PBE gives CoAgCs2F6 (Fm-3m, #225) a density of states within about 0.2 eV of the Fermi energy of 0.938 states/eV per atom, a spin polarisation in the vicinity of the Fermi level of -73.37 % and a highest spin moment of any atom of 2.834 μ_B.
PBE gives IrMnB2P2 (P1, #1) (remark: doubtful: it includes the strain energy of another functional's geometry) an E_form of -0.1 eV/atom.
PBEsol predicts that an ultrathin sheet of Sn2Ge2P2IBr (biaxial strain ε∥ = +1.5%) (remark: doubtful) has a conduction band minimum below the vacuum level of 4.4 eV.
r2SCAN predicts that an ultrathin sheet of WAsBr (biaxial strain ε∥ = +1%) has an E_vac − EF of 4.5 eV.
HSE06@PBE gives Ca2F3Cl (R3m) (at 4 GPa) a calculated band gap Eg of 7.7 eV.
PBE+U predicts that Gd3Ag2As3 (P63/mmc) has an E_form of -0.9 eV/atom.
r2SCAN predicts that NbTa2C3 (P-3m1, #164) has a bulk modulus B of 329 GPa.
PBEsol gives MoZrK2O6 (P4/mmm, #123) an E_form of -2.4 eV/atom.